Simulation summary

A C atom (in C6H17N3Zr; bonded to 2 H and N) of the adsorbed product of the step O-Zr(NMe2)3* + H → O-Zr(NMe2)2(NMeCH2)* + H2 (earlier: Zr(NMe2)4 binds at O-H and loses NMe2 as HNMe2) on α-cristobalite SiO2(101) surface with 4.9 single silanol groups per nm² (surface coverage 0.61 nm⁻²) was studied in PBEsol ΔSCF on r2SCAN+rVV10 geometries (remark: not checked against measurements; the product may have lower forms; about the mean of a spin-split line), where its core-electron binding-energy shift, C 1s, relative to C bonded to 3 H and N in Zr(NMe2)4 gas, averaged over 8 such sites equals -1.27 eV.

Within HSE06 ΔSCF on r2SCAN+rVV10 geometries, a C atom (in C4F5; bonded to 2 F and C; C-F 1.32 to 1.33 Å, C-C 1.34 Å) of reacted hexafluorobutadiene (split into C4F5 (on O) and F (on Hf)) on aminated monoclinic HfO2(001) with 3.8 × 10¹⁴ cm⁻² bridging NH2 and 3.8 × 10¹⁴ cm⁻² bridging OH (surface coverage 0.95 nm⁻²) (remark: not checked against measurements; the surface is metastable, as it has a lower form; other products may be lower) is found to have a C 1s BE shift (reference: C attached to C and 2 F in C4F6 vapor) of -2.94 eV.